At the r2SCAN level, Pb2(BO3)Br in P321 shows an electron density of states mass of 2.0 m_e, an effective density of conduction states at 300 K of 6.9e+19 per cm³, a distance to the next conduction band of 1.25 eV, a hole mass of 1.3 m_e, a hole density of states mass of 4.2 m_e and an effective density of valence states at 300 K of 2.1e+20 per cm³.
At the r2SCAN+U level, CaCoPoO5 in C2/c shows an electron density of states mass of 0.49 m_e, an effective density of conduction states at 300 K of 8.6e+18 per cm³, a distance to the next conduction band of its spin of 1.13 eV, a hole mass of 24 m_e, a hole density of states mass of 21 m_e and an effective density of valence states at 300 K of 2.3e+21 per cm³.
According to r2SCAN+rVV10, RbCaInCl4 in I4mm has an electron density of states mass of 3.5 m_e, an effective density of conduction states at 300 K of 1.6e+20 per cm³, a distance to the next conduction band of 0.82 eV, a hole mass of 1.9 m_e, a hole density of states mass of 5.0 m_e and an effective density of valence states at 300 K of 2.8e+20 per cm³.
At the r2SCAN+rVV10 level, Na2AgYBr6 in R3 shows an electron density of states mass of 2.0 m_e, an effective density of conduction states at 300 K of 7.2e+19 per cm³, a distance to the next conduction band of 0.53 eV, a hole mass of 4.2 m_e, a hole density of states mass of 9.8 m_e and an effective density of valence states at 300 K of 7.7e+20 per cm³.
At the r2SCAN level, TlCr2V3S8 in Cm shows an electron density of states mass of 10 m_e, an effective density of conduction states at 300 K of 8.5e+20 per cm³, a distance to the next conduction band of its spin of 0.12 eV, a distance to the conduction bottom of the other spin of 0.06 eV, a hole mass of 1.7 m_e and a hole density of states mass of 1.5 m_e.
At the r2SCAN+rVV10 level, C9H9N5O3 in Cc shows an electron density of states mass of 14 m_e, an effective density of conduction states at 300 K of 1.4e+21 per cm³, a distance to the next conduction band of 0.00 eV, a hole mass of 9.0 m_e, a hole density of states mass of 10 m_e and an effective density of valence states at 300 K of 8.2e+20 per cm³.
At the r2SCAN+rVV10 level, FrCeTe2 in R-3m shows an electron density of states mass of 21 m_e, an effective density of conduction states at 300 K of 2.3e+21 per cm³, a distance to the next conduction band of its spin of 0.00 eV, a hole density of states mass of 26 m_e, an effective density of valence states at 300 K of 3.3e+21 per cm³ and a distance to the next valence band of its spin of 0.82 eV.
According to r2SCAN+rVV10, C7H9NO in P2_1/c has an electron density of states mass of 2.7 m_e, an effective density of conduction states at 300 K of 1.1e+20 per cm³, a distance to the next conduction band of 0.00 eV, a hole mass of 2.6 m_e, a hole density of states mass of 2.5 m_e and an effective density of valence states at 300 K of 9.9e+19 per cm³.
According to r2SCAN, PbPuO4 in Pbcm has an electron density of states mass of 6.7 m_e, an effective density of conduction states at 300 K of 4.4e+20 per cm³, a distance to the next conduction band of its spin of 0.00 eV, a distance to the conduction bottom of the other spin of 0.80 eV, a hole mass of 10 m_e and a hole density of states mass of 9.4 m_e.
According to r2SCAN+rVV10, C15H10BrFO2S in P-1 has an electron density of states mass of 3.2 m_e, an effective density of conduction states at 300 K of 1.5e+20 per cm³, a distance to the next conduction band of 0.19 eV, a hole mass of 6.3 m_e, a hole density of states mass of 6.4 m_e and an effective density of valence states at 300 K of 4e+20 per cm³.
At the r2SCAN level, Na2Pd(SO4)2 in P-1 shows an electron density of states mass of 19 m_e, an effective density of conduction states at 300 K of 2e+21 per cm³, a distance to the next conduction band of 3.37 eV, a hole mass of 12 m_e, a hole density of states mass of 14 m_e and an effective density of valence states at 300 K of 1.3e+21 per cm³.
According to r2SCAN, MgCd2P2 in P-3m1 has an electron density of states mass of 0.81 m_e, an effective density of conduction states at 300 K of 1.8e+19 per cm³, a distance to the next conduction band of 1.36 eV, a hole mass of 0.55 m_e, a hole density of states mass of 1.6 m_e and an effective density of valence states at 300 K of 5.1e+19 per cm³.
According to r2SCAN, Ac2GeMoO8 in I-4 has an electron density of states mass of 9.8 m_e, an effective density of conduction states at 300 K of 7.7e+20 per cm³, a distance to the next conduction band of 0.08 eV, a hole mass of 7.6 m_e, a hole density of states mass of 17 m_e and an effective density of valence states at 300 K of 1.8e+21 per cm³.
According to r2SCAN+U, pyrochlore Lu2V2O7 has an electron density of states mass of 0.57 m_e, an effective density of conduction states at 300 K of 1.1e+19 per cm³, a distance to the next conduction band of its spin of 0.00 eV, a distance to the conduction bottom of the other spin of 1.00 eV, a hole mass of 6.3 m_e and a hole density of states mass of 15 m_e.
At the r2SCAN level, Li3Ce2YSe6 in C2/m shows an electron density of states mass of 1.7 m_e, an effective density of conduction states at 300 K of 5.5e+19 per cm³, a distance to the next conduction band of its spin of 0.07 eV, a hole density of states mass of 36 m_e, an effective density of valence states at 300 K of 5.4e+21 per cm³ and a distance to the next valence band of its spin of 1.32 eV.
According to r2SCAN, BiZnInF6 in P312 has an electron density of states mass of 9.5 m_e, an effective density of conduction states at 300 K of 7.4e+20 per cm³, a distance to the next conduction band of 0.40 eV, a hole mass of 2.2 m_e, a hole density of states mass of 3.1 m_e and an effective density of valence states at 300 K of 1.4e+20 per cm³.
According to r2SCAN, TlMgPuO6 in P4_2nm has an electron density of states mass of 1.8 m_e, an effective density of conduction states at 300 K of 5.8e+19 per cm³, a distance to the next conduction band of its spin of 0.09 eV, a hole mass of 3.7 m_e, a hole density of states mass of 4.1 m_e and an effective density of valence states at 300 K of 2.1e+20 per cm³.
At the r2SCAN+rVV10 level, C11H12ClN in P2_1 shows an electron density of states mass of 10 m_e, an effective density of conduction states at 300 K of 8.3e+20 per cm³, a distance to the next conduction band of 0.00 eV, a hole mass of 4.9 m_e, a hole density of states mass of 6.5 m_e and an effective density of valence states at 300 K of 4.2e+20 per cm³.
According to r2SCAN, K2Os(NO)(NO2)2Cl3 in P2_1/m has an electron density of states mass of 5.8 m_e, an effective density of conduction states at 300 K of 3.5e+20 per cm³, a distance to the next conduction band of 0.04 eV, a hole mass of 8.5 m_e, a hole density of states mass of 11 m_e and an effective density of valence states at 300 K of 9.2e+20 per cm³.
At the r2SCAN level, chalcopyrite Ga2AsP in I-42d shows an electron density of states mass of 0.41 m_e, an effective density of conduction states at 300 K of 6.6e+18 per cm³, a distance to the next conduction band of 0.00 eV, a hole mass of 0.40 m_e, a hole density of states mass of 1.0 m_e and an effective density of valence states at 300 K of 2.6e+19 per cm³.
At the r2SCAN+rVV10 level, CsSrScBr6 in P-31c shows an electron density of states mass of 22 m_e, an effective density of conduction states at 300 K of 2.5e+21 per cm³, a distance to the next conduction band of 0.00 eV, a hole mass of 19 m_e, a hole density of states mass of 18 m_e and an effective density of valence states at 300 K of 2e+21 per cm³.
At the r2SCAN+rVV10 level, Zr3SBr7 in P3m1 shows an electron density of states mass of 5.3 m_e, an effective density of conduction states at 300 K of 3.1e+20 per cm³, a distance to the next conduction band of its spin of 0.11 eV, a hole mass of 11 m_e, a hole density of states mass of 9.1 m_e and an effective density of valence states at 300 K of 6.9e+20 per cm³.
According to r2SCAN, Sr2Sb2O2S3 in C2/m has an electron density of states mass of 0.72 m_e, an effective density of conduction states at 300 K of 1.5e+19 per cm³, a distance to the next conduction band of 0.70 eV, a hole mass of 0.55 m_e, a hole density of states mass of 0.83 m_e and an effective density of valence states at 300 K of 1.9e+19 per cm³.
At the r2SCAN+U level, Ba4Fe2PtO10 in Cmce shows an electron density of states mass of 4.5 m_e, an effective density of conduction states at 300 K of 2.4e+20 per cm³, a distance to the next conduction band of its spin of 0.00 eV, a distance to the conduction bottom of the other spin of 0.99 eV, a hole mass of 3.4 m_e and a hole density of states mass of 2.4 m_e.
According to r2SCAN, Ca3P14 in P2_1/c has an electron density of states mass of 1.4 m_e, an effective density of conduction states at 300 K of 4.3e+19 per cm³, a distance to the next conduction band of 0.00 eV, a hole mass of 1.2 m_e, a hole density of states mass of 1.2 m_e and an effective density of valence states at 300 K of 3.1e+19 per cm³.
At the r2SCAN+U level, LiMnP2O7 in C2 shows an electron density of states mass of 2.7 m_e, an effective density of conduction states at 300 K of 1.1e+20 per cm³, a distance to the next conduction band of its spin of 2.53 eV, a hole mass of 6.4 m_e, a hole density of states mass of 8.8 m_e and an effective density of valence states at 300 K of 6.5e+20 per cm³.
According to r2SCAN+rVV10, RbBiP2S6 in P2_1 has an electron density of states mass of 7.5 m_e, an effective density of conduction states at 300 K of 5.2e+20 per cm³, a distance to the next conduction band of 0.02 eV, a hole mass of 2.7 m_e, a hole density of states mass of 3.2 m_e and an effective density of valence states at 300 K of 1.4e+20 per cm³.
At the r2SCAN level, Bi2MoO6 in Pbca shows an electron density of states mass of 0.95 m_e, an effective density of conduction states at 300 K of 2.3e+19 per cm³, a distance to the next conduction band of 0.00 eV, a hole mass of 2.5 m_e, a hole density of states mass of 7.8 m_e and an effective density of valence states at 300 K of 5.4e+20 per cm³.
According to r2SCAN+rVV10, RbK2TlBr6 in R3 has an electron density of states mass of 1.1 m_e, an effective density of conduction states at 300 K of 2.8e+19 per cm³, a distance to the next conduction band of 3.45 eV, a hole mass of 21 m_e, a hole density of states mass of 26 m_e and an effective density of valence states at 300 K of 3.3e+21 per cm³.
At the r2SCAN+rVV10 level, YAuTe2 in Cm shows an electron density of states mass of 0.82 m_e, an effective density of conduction states at 300 K of 1.9e+19 per cm³, a distance to the next conduction band of 0.54 eV, a hole mass of 0.37 m_e, a hole density of states mass of 0.49 m_e and an effective density of valence states at 300 K of 8.7e+18 per cm³.
At the r2SCAN level, Nb3O7Cl in Pnma shows an electron density of states mass of 1.0 m_e, an effective density of conduction states at 300 K of 2.5e+19 per cm³, a distance to the next conduction band of 0.00 eV, a hole mass of 6.1 m_e, a hole density of states mass of 6.6 m_e and an effective density of valence states at 300 K of 4.2e+20 per cm³.
According to r2SCAN+rVV10, CdTcCl6 in P-31m has an electron density of states mass of 8.7 m_e, an effective density of conduction states at 300 K of 6.4e+20 per cm³, a distance to the next conduction band of its spin of 0.10 eV, a hole mass of 4.6 m_e, a hole density of states mass of 4.3 m_e and an effective density of valence states at 300 K of 2.2e+20 per cm³.